Calculated properties

Task: estimate the rev-vdW-DF2 result for the band of the O-H stretch of OH bonded to Hf (the highest in wavenumber of 3 such; one mode per cell) at the reacting site before the step Hf-O-H* + InMe3 → Hf-O-InMe2* + CH4 (earlier: HfCl4 binds at O-H and loses Cl as HCl, then H2O replaces the grafted group's Cl with OH, releasing HCl (three times)) on α-cristobalite SiO2(101) with 4.9 single silanols per nm² (1.6 nm² cell) (remark: such values missed their lab check in r2SCAN+rVV10).
Answer: harmonic wavenumber 3804 cm-1

Q: What does LAK on r²SCAN geometries give for a Ga atom (bonded to 6 O; 3.83 Å from the defect) at an O vacancy (charge 0; the missing O was bonded to 3 Ga; nearest metals Ga at 1.4 Å, Ga at 1.5 Å, Ga at 2.8 Å, Ga at 3.2 Å and Ga at 3.3 Å) in amorphous-phase Ga2O3 (remark: such values missed their lab check; a learned potential made the glass)?
A: The quadrupole coupling C_Q of ⁷¹Ga is -21.9 MHz.

Task: estimate the optB86b-vdW result for an antiparallel bilayer of CdI2-type CaCl2 sliding from AbC AcB to AbC BaC stacking (sites lettered from the bottom, anions in capitals) (remark: not checked against measurements).
Answer: lattice constant (fixed at the lone layer's) 4.066 Å, change in the electrostatic potential step (vacuum above minus below) 137.3 mV, switchable 2D polarization (half the magnitude of the change in the vertical dipole per area) 0.608 pC/m, peak interlayer shear stress 257 MPa, 2D elastic constant C11 of one layer 26.5 N/m and 2D elastic constant C12 of one layer 4.9 N/m

Task: estimate the HSE06 result for the vacancy–titanium complex (Vac(O)–Ti(Hf)) in zircon-type hafnium orthosilicate (charge -1, spin 1/2, about Cs symmetry, nucleus: Ti with 7 O at 2.11 to 2.27 Å, part of the defect and with the most spin) (remark: not checked against measurements).
Answer: quadrupole coupling eQVzz/h of ⁴⁷Ti 60.5 MHz and field-gradient asymmetry η 0.55

Q: What does HSE06 give for a lanthanum-on-calcium substitution (La(Ca)) in fluorite calcium difluoride (N↑ − N↓ equivalent to 0 μB at q = +1 and 1 μB at q = 0)?
A: The transition level above valence band (+1/0) is 8.61 eV and the transition level below conduction band (+1/0) is 0.84 eV.

Q: What does LAK on r²SCAN geometries give for an In atom (neighbours O at 2.11, 2.11, 2.12, 2.24 and 2.39 Å; nearest metal Ga at 2.87 Å; 4.89 Å from the defect) at an O vacancy holding one H (charge 0; as H on metal; the missing O was bonded to 1 In, 1 Ga and 1 Zn; nearest metals In at 1.5 Å, Ga at 1.8 Å, Zn at 2.2 Å, Zn at 3.4 Å and Zn at 3.5 Å) in a-InGaZnO4 (low density, 5.24 g/cc) (remark: a learned potential made the glass; this form is never the stable one in HSE06)?
A: The net s spin on the atom (in its PAW sphere) is 0.006 electrons, the net p spin on the atom (in its PAW sphere) is 0.003 electrons and the net d spin on the atom (in its PAW sphere) is 0.000 electrons.

Q: What does HSE06 on r²SCAN geometries give for ZrO2 [Pca21] (polar orthorhombic structure, axes b < c < a, in tension along [100], other stresses relaxed) (remark: the same calculation in r2SCAN missed its lab check; the functionals may not fail in the same way)?
A: The ideal tensile strength (estimated at r2SCAN's peak strain) is 8.58 GPa.

Q: What does r2SCAN give for an O vacancy with extra N near the Si(001)/SiO2 interface, model 2 (0.8 Å on the silicon side of interface no. 1) (remark: one site in one model; includes a wider rearrangement of the stack; its depth differs with its charge; not checked against measurements)?
A: The binding energy (positive if bound) relative to a free N atom (charge 0 before and after) is 5.79 eV, the binding energy (positive if bound) relative to a free N atom (Fermi level at the VBM of Si) is 6.04 eV, the binding energy (positive if bound) relative to a free N atom (Fermi level at mid-gap of Si) is 5.79 eV and the binding energy (positive if bound) relative to a free N atom (Fermi level at the CBM of Si) is 5.79 eV.

Q: What does PBEsol give for the band of the Ge-Cl stretch of Cl bonded to Ge (one mode per cell) at the reacting site before the step MoO2Cl* → MoO2* + Cl* (earlier: MoO2Cl2 dissociates at its bond to Cl) on bare Ge(100), with buckled dimers (p(2×2)) (1.3 nm² cell) (remark: not checked against measurements)?
A: The infrared intensity (per cell, field normal to the surface) is 4.6 km/mol.

Task: estimate the r2SCAN result for the bound He–vacancy pair, with the vacancy on the Mo site, in orthorhombic molybdenum mononitride [Pnma] (remark: not checked against measurements).
Answer: log10 of the vacancies per host atom needed to trap half of the He (100 °C) -42.1, log10 of the vacancies per host atom needed to trap half of the He (400 °C) -23.6 and log10 of the vacancies per host atom needed to trap half of the He (800 °C) -15.1

Q: What does r2SCAN give for Au migration along the fcc Cu Σ11 (113)[1-10] symmetric tilt GB (remark: this method missed its lab check)?
A: The energy of the substitutional Au above the most stable state of Au there is 0.00 eV and the energy of the pair of substitutional Au and a vacancy on Cu sites above the most stable state of Au there is 0.81 eV.

Task: estimate the PBEsol result for a kink in the close-packed type-B ledge, whose riser is a triangular microfacet, on the (111) surface of cubic metallic rhodium [Fm-3m] (for the rhodium atom having 6 neighbors in a 3.20 Å radius, on the unreconstructed high-index (17 19 9) face with one kink every 12.0 Å and 7.7 Å wide terraces).
Answer: outward displacement from the bulk site (normal to the vicinal surface) -0.15 Å, mean change in its bond lengths from the bulk -2.7 % and centre of its occupied d states (relative to the Fermi level) -2.19 eV

Q: What does LC-ωPBE-D3(BJ)/SMD//B3LYP-D4 give for the aqueous reaction H2O2 + H16GeOSi9 (SMILES O[Si]12[SiH2][SiH]3[SiH2][SiH]([SiH2][SiH]([SiH2]3)[GeH2]1)[SiH2]2) → H2O + H16GeO2Si9 (SMILES O[Si]12[O][GeH2][SiH]3[SiH2][SiH]([SiH2][SiH]([SiH2]3)[SiH2]1)[SiH2]2) (undissociated species, c = 1 mol/L, pure H2O as implicit solvent only) (remark: checked against only a few measurements)?
A: The Gibbs energy of reaction at 25 °C is -418.4 kJ/mol.

Task: estimate the PBEsol on HSE06 geometries result for an osmium-on-gallium substitution (Os(Ga)) in gallium(III) nitride (charge +3, spin 1, about C3v symmetry, nucleus: Ga with 4 N at 1.91 to 2.07 Å, 3.27 Å from the atom with the most spin, mean of 6 alike).
Answer: quadrupole coupling eQVzz/h of ⁶⁹Ga 40.6 MHz and net spin on the atom (in its Voronoi cell) 0.016 electrons

Task: estimate the r²SCAN with HSE06 band edges result for a vanadium-on-magnesium substitution in rutile magnesium difluoride [P42/mnm] (remark: less sure for a partly filled d or f shell; the host's gap may be too narrow; this method missed its lab check).
Answer: transition level above valence band (+1/0) 4.96 eV and transition level below conduction band (+1/0) 4.50 eV

Q: What does RPBE//rev-vdW-DF2 give for the CH3CH2OH* → CH3CHOH* + H* step on the (0001) facet of Ru precovered with 1.3 hfac per nm² (1.59 nm² cell, hfac: hexafluoroacetylacetonate)?
A: The activation barrier from the adsorbed reactant is 1.04 eV and the reverse activation barrier from the separately adsorbed products is 0.72 eV.

Task: estimate the DD-PBE0 on HSE06 geometries result for the yttrium–calcium complex (Y(Al)–Ca(Al)) in corundum (aluminium oxide) (spin-1/2 center with charge 0 and roughly C1 symmetry).
Answer: net spin on all the Al atoms -0.02 electrons, net spin on all the Ca atoms 0.00 electrons, net spin on all the O atoms 1.01 electrons and net spin on all the Y atoms 0.01 electrons

Q: What does ωB97M-V//r²SCAN+rVV10 give for CH4 on Si(111) whose top Si atoms each carry one OH (adsorbed without dissociation, 0.87/nm²) (remark: not checked against measurements; an idealized termination)?
A: The adsorption energy (negative if bound) is -0.13 eV.

Task: estimate the r2SCAN result for a freestanding [111]-oriented nanowire, 0.56 nm in diameter, of cubic osmium monosilicide [Pm-3m] (10-atom Os5Si5 repeat unit) (remark: partly reconstructed from the ideal cut; magnetic here, unlike the bulk, perhaps spuriously).
Answer: mean change in bond length on relaxing from the ideal cut 0.0 % and largest distance between nuclei across the wire 4.6 Å

Task: estimate the HSE06-D3(BJ)//r²SCAN+rVV10 result for the ligand transfer F* + SnCl2 → Cl* + SnFCl, which hands Cl to a top Li atom (originally bonded to 5 F) on LiF(100) (simulation cell with a 1.18 nm² cross-section parallel to the surface) (remark: r2SCAN+rVV10 missed its lab check on barriers; no saddle was found; the product has a lower form).
Answer: activation barrier (from the adsorbed state) 3.33 eV

Task: estimate the ωB97M-V//ωB97X-D3(BJ) result for the product complex of the gas-phase silylation Cu(iPr-amd) + SiH2Cl2 → Cu(SiHCl2) + HiPr-amd (singlet; HiPr-amd: N,N'-diisopropylacetamidine, iPr-amd: N,N'-diisopropylacetamidinate) (remark: not checked against measurements).
Answer: enthalpy at 298 K relative to the separated reactants -187.7 kJ/mol

Task: estimate the HSE06 result for an O vacancy with 2 N in place of 2 O beside it near the interface of amorphous HfO2 on amorphous In2O3 (2.0 Å into the amorphous HfO2 from interface 1) (remark: one site in one model; one charge is only metastable; the defect moves or rebonds away from this site; a nearby site is lower; a lower state of another sort isn't counted; includes a wider rearrangement of the stack; an unsure charge correction; this method missed its lab check).
Answer: transition level above valence band of amorphous In2O3 (+6/+5) 2.49 eV

Task: estimate the TASK on r²SCAN geometries result for GaAlAs2 (P-4m2) with Cd on 6.25% of the Ga sites (6.8×10²⁰ cm⁻³) (ordered alloy, periodic array of neutral dopants, at the undoped r2SCAN lattice, no spin-orbit coupling) (remark: not checked against measurements).
Answer: number of free holes per dopant 1

Q: What does RPBE on r²SCAN geometries give for a bismuth substitutional (Bi(Re)) in hexagonal rhenium [P63/mmc] (remark: not checked against measurements)?
A: The solution energy (against bulk Bi) is 3.23 eV.

Task: estimate the HSE06-D3(BJ) on r²SCAN+rVV10 geometries result for a bilayer of GaSe-type GaInS2 (S-Ga-In-S from the bottom) on SnS2 sliding from AbC AbbA to AbC BccB stacking (stacking listed bottom to top, anions in uppercase, layers strained to a common in-plane lattice constant) (remark: not checked against measurements).
Answer: change in the electrostatic potential step (vacuum above minus below) 3.5 mV and switchable 2D polarization (half the magnitude of the change in the vertical dipole per area) 0.015 pC/m

Q: What does PW6B95-D3(BJ) on a saddle from the learned potential OrbMol-v2 give for the oxidative addition reaction CoCl2 + CH4 → CoH(CH3)Cl2 in the gas phase (remark: not checked against measurements; DFT didn't confirm this saddle)?
A: The transition-state electronic energy relative to the separated reactants (quartet path) is 310.4 kJ/mol.

Task: estimate the HSE06 result for O on As's site next to interstitial H in zinc-blende GaAs [F-43m] (charge +1, spin 1/2, about Cs symmetry, nucleus: Ga with 4 As at 2.45 Å, 3.93 Å from the atom with the most spin, mean of 2 alike) (remark: this charge is never the stable one).
Answer: net spin on the atom (in its Voronoi cell) 0.022 electrons, net s spin on the atom (in its PAW sphere) 0.005 electrons, net p spin on the atom (in its PAW sphere) 0.011 electrons and net d spin on the atom (in its PAW sphere) 0.003 electrons

Q: What does LAK on r²SCAN geometries give for an O atom (bonded to 2 In and 2 Zn; 3.70 Å from the defect) at interstitial H (charge -1; as H on metal; nearest metals Zn at 1.6 Å, Zn at 2.2 Å, Zn at 2.7 Å, In at 2.8 Å and Zn at 3.0 Å) in In-Zn-O in the amorphous phase (In:Zn at. ratio 2:1) (remark: such values missed their lab check; a learned potential made the glass; usually not the lowest form at this charge; includes a lasting rearrangement of the glass)?
A: The quadrupole coupling C_Q of ¹⁷O is -2.34 MHz.

Task: estimate the ωB97M-V//ωB97X-D3(BJ) result for gaseous BMe2(PMe3) (name: dimethyl(trimethylphosphine)boron) (remark: not checked against measurements).
Answer: adiabatic ionization energy 4.70 eV

Task: estimate the harmonic transition-state theory on optB88-vdW//rev-vdW-DF2 result for *Al(CH3CH(CH2)CH3)3F + *IrF5 → *Al(CH3CH(CH2)CH3)2F + *Ir(CH3CH(CH2)CH3)F5 over IrAl(110) (Al/Ir-terminated) (remark: the same calculation in rev-vdW-DF2 missed its lab check on barriers; a bond is so stretched that an adsorbate may be little more than its pieces; the barrier may be far too high, as the path may not begin at the reactant's lowest pose; the path may not begin at the reactant's pose; only an estimate, as no saddle converged).
Answer: log10 of the forward rate constant in s⁻¹ (200 °C, per site at unit coverages) 2.0, log10 of the forward rate constant in s⁻¹ (300 °C, per site at unit coverages) 3.8, log10 of the forward rate constant in s⁻¹ (400 °C, per site at unit coverages) 5.1 and log10 of the backward rate constant in s⁻¹ (300 °C, per site at unit coverages) -1.2

Q: What does B3LYP-D4/C-PCM give for INT2, acid hydrolysis of the Si–N bond of silicon nitride cluster Si(NH2)3–NH2 with H3O⁺ in water (2 further explicit waters, etchant at 1 mol/L, associative path; at this point: adduct)?
A: The Si-N distance (bond to the leaving group) is 1.989 Å, the Si-O distance (new bond) is 1.664 Å and the angle between the new bond and the bond to the leaving group is 92 degrees.

Q: What does ωB97M-V on a saddle from the learned potential OrbMol-v2 give for the gas-phase reaction Hf(N(CH3)2)3Cp + cyclo[OSiH2OSiH2] → Hf(OSiH2OSiH2(cyclo[CHCHCHCHCH]))(N(CH3)2)3 (second reactant: a molecular model of a siloxane ring of two Si; surface modeled: silica) (remark: not checked against measurements; DFT didn't confirm this saddle)?
A: The transition-state electronic energy relative to the separated reactants (singlet path) is 47.0 kJ/mol.